{"compound": "amorphous Ge50Ta50 oxide", "method": "r²SCAN+rVV10", "remark": "a learned potential made the glass; this method failed its lab check; its conductivities tend to be low", "k_AF (T = 600 K) [W/(m K)]": 0.709}
{"compound": "amorphous Zn₀.₄₇Si₀.₂₁Sn₀.₁₇W₀.₁₅O₁.₆₈", "method": "r²SCAN+rVV10", "remark": "a learned potential made the glass; this method failed its lab check; its conductivities tend to be low", "AF thermal conductivity at 300 K [W/(m K)]": 0.644, "α(300 K) [mm²/s]": 0.271}
{"compound": "amorphous Sb33Ge30S37", "method": "r²SCAN+rVV10", "remark": "a learned potential made the glass; this method failed its lab check; its conductivities tend to be low", "k_AF (T = 100 K) [W/(m K)]": 0.160, "k_AF (T = 150 K) [W/(m K)]": 0.171, "k_AF (T = 200 K) [W/(m K)]": 0.176, "k_AF (T = 250 K) [W/(m K)]": 0.179, "k_AF (T = 400 K) [W/(m K)]": 0.182, "k_AF (T = 500 K) [W/(m K)]": 0.183}
{"compound": "amorphous As29Ge18Ga9S35.2Te8.8", "method": "HSE06", "remark": "a learned potential made the glass", "theoretical E_g (without band tails) [eV]": 1.996}
{"compound": "amorphous Fe55Si45", "method": "r2SCAN", "remark": "a learned potential made the glass; some cells are partly ordered", "harmonic phonon specific heat at 500 K [J/(g K)]": 0.547, "harmonic phonon specific heat at 600 K [J/(g K)]": 0.556}
{"compound": "amorphous S₂₅Si₄₃Te₃₂", "method": "r²SCAN+rVV10", "remark": "a learned potential made the glass", "density (d) [g cm⁻³]": 3.294, "tensile modulus [GPa]": 24.289, "average number of nearest neighbors per atom": 2.857, "average bond distance [angstrom]": 2.364, "energy of formation [eV/atom]": -0.187}
{"compound": "amorphous Si58Y42 oxynitride with 37% N", "method": "a learned potential", "mass per unit volume [g cm⁻³]": 3.918, "atomic density [atoms/nm³]": 77.222, "mean cation coordination number": 5.099}
{"compound": "amorphous ZrSiO4", "system": "interstitial Cl, mean over sites, Fermi level at the valence band's top, against Cl2 molecules", "method": "HSE06", "remark": "this method failed its lab check; a learned potential made the glass", "formation energy in charge state +1 [eV]": -1.29, "formation energy in charge state 0 [eV]": 1.10, "formation energy in charge state -1 [eV]": 2.66}
{"compound": "amorphous P₀.₁Te₀.₃Se₀.₆", "method": "r²SCAN+rVV10", "remark": "a learned potential made the glass; this method failed its lab check; its conductivities tend to be low", "AF thermal conductivity at 300 K [W/(m K)]": 0.132, "α(300 K) [mm²/s]": 0.106}
{"compound": "amorphous Ge₇S₅₀Sb₃₃Se₁₀", "method": "r²SCAN+rVV10", "remark": "a learned potential made the glass", "harmonic phonon specific heat at 500 K [J/(g K)]": 0.350, "harmonic phonon specific heat at 600 K [J/(g K)]": 0.353}
{"compound": "amorphous Ge₀.₃₃₃₃O₀.₆₆₆₇", "system": "Ta-for-Ge substitution", "method": "HSE06", "remark": "this method failed its lab check; a learned potential made the glass; the carrier often lies away from the defect", "σ[ε(+1/0)] over sites, level referenced to the VBM [eV]": 0.39, "σ[ε(0/-1)] over sites, level referenced to the VBM [eV]": 0.49, "σ[ε(+1/-1)] over sites, level referenced to the VBM [eV]": 0.31}
{"compound": "amorphous Sn17.4Zn10.8Ga7.4In3.1O61.3", "method": "r²SCAN+rVV10", "remark": "a learned potential made the glass; this method failed its lab check; its conductivities tend to be low", "k_AF (T = 100 K) [W/(m K)]": 0.443, "k_AF (T = 150 K) [W/(m K)]": 0.587, "k_AF (T = 200 K) [W/(m K)]": 0.686, "k_AF (T = 250 K) [W/(m K)]": 0.754, "k_AF (T = 400 K) [W/(m K)]": 0.861, "k_AF (T = 500 K) [W/(m K)]": 0.893}